Computed values

Calculations on AgBiRuO4 (space group P21) with r2SCAN+rVV10 yield a maximum atomic magnetic moment μ_max of 1.28 Bohr magnetons, a μ_0M_s of 0.02 T and an absolute spin polarisation at the Fermi level of 20 %. Calculations on LiVCoGe (space group F-43m) with DFT-r2SCAN yield a maximum atomic magnetic moment μ_max of 1.53 Bohr magnetons, a μ_0M_s of 0.25 T and an absolute spin polarisation at the Fermi level of 100 %. With DFT-r2SCAN, we obtain for AlMo3O6 (space group C2/m) a maximum atomic magnetic moment μ_max of 1.05 Bohr magnetons and a μ_0M_s of 0.00 T. With DFT-r2SCAN, we obtain for In3O5 (space group P3) (remark: the magnetic order is undecided) a maximum atomic magnetic moment μ_max of 0.41 Bohr magnetons, a μ_0M_s of 0.04 T, an absolute spin polarisation at the Fermi level of 95 % and a ferromagnetic stabilization energy relative to the lowest competing magnetic order of 0.0 meV per magnetic atom. With DFT-r2SCAN, we obtain for GeRu2O6 (space group P42/mnm) a maximum atomic magnetic moment μ_max of 0.98 Bohr magnetons, a μ_0M_s of 0.00 T and a ferromagnetic stabilization energy relative to the lowest competing magnetic order of -205 meV per magnetic atom. Calculations on Nb2Cr4C3 (space group Amm2) with DFT-r2SCAN yield a maximum atomic magnetic moment μ_max of 2.72 Bohr magnetons, a μ_0M_s of 0.00 T and an absolute spin polarisation at the Fermi level of 0.00 %. Calculations on MnFe2N3 (space group Imm2) with DFT-r2SCAN yield a maximum atomic magnetic moment μ_max of 3.08 Bohr magnetons, a μ_0M_s of 0.00 T, an absolute spin polarisation at the Fermi level of 0.00 % and a ferromagnetic stabilization energy relative to the lowest competing magnetic order of -220 meV per magnetic atom. With DFT-r2SCAN, we obtain for CoGaB (space group P2/c) (remark: the magnetic order is undecided) a maximum atomic magnetic moment μ_max of 0.52 Bohr magnetons, a μ_0M_s of 0.00 T, an absolute spin polarisation at the Fermi level of 0.00 % and a ferromagnetic stabilization energy relative to the lowest competing magnetic order of -4 meV per magnetic atom. With DFT-r2SCAN, we obtain for CoAl(B3O7)(OH) (space group Pna21) a maximum atomic magnetic moment μ_max of 2.83 Bohr magnetons, a μ_0M_s of 0.00 T and a ferromagnetic stabilization energy relative to the lowest competing magnetic order of -3 meV per magnetic atom. With DFT-r2SCAN, we obtain for Ba2MnAlN3 (space group P21) a maximum atomic magnetic moment μ_max of 3.55 Bohr magnetons, a μ_0M_s of 0.00 T and a ferromagnetic stabilization energy relative to the lowest competing magnetic order of -186 meV per magnetic atom. Calculations on Zn2InO4 (space group P-1) with DFT-r2SCAN yield a maximum atomic magnetic moment μ_max of 0.55 Bohr magnetons, a μ_0M_s of 0.00 T and a ferromagnetic stabilization energy relative to the lowest competing magnetic order of -25 meV per magnetic atom. With DFT-HSE06, we obtain for YMn2GaZr2N6 (space group Cm) a maximum atomic magnetic moment μ_max of 3.84 Bohr magnetons, a μ_0M_s of 0.00 T and a ferromagnetic stabilization energy relative to the lowest competing magnetic order of -140 meV per magnetic atom. Calculations on Li4IrO4 (space group I4/m) with r2SCANh yield a maximum atomic magnetic moment μ_max of 1.30 Bohr magnetons, a μ_0M_s of 0.00 T and a ferromagnetic stabilization energy relative to the lowest competing magnetic order of -6 meV per magnetic atom. With r2SCAN+U, we obtain for MnCrNbO6 (space group P42nm) a maximum atomic magnetic moment μ_max of 2.63 Bohr magnetons, a μ_0M_s of 0.00 T and a ferromagnetic stabilization energy relative to the lowest competing magnetic order of -4 meV per magnetic atom. Calculations on Ti2O3 (space group P21) with r2SCAN+U yield a maximum atomic magnetic moment μ_max of 0.72 Bohr magnetons, a μ_0M_s of 0.42 T and a ferromagnetic stabilization energy relative to the lowest competing magnetic order of 5 meV per magnetic atom. Calculations on BaTi3Ga5 (space group P6/mmm) with DFT-r2SCAN yield a maximum atomic magnetic moment μ_max of 0.85 Bohr magnetons, a μ_0M_s of 0.23 T, an absolute spin polarisation at the Fermi level of 18 % and a ferromagnetic stabilization energy relative to the lowest competing magnetic order of 30 meV per magnetic atom.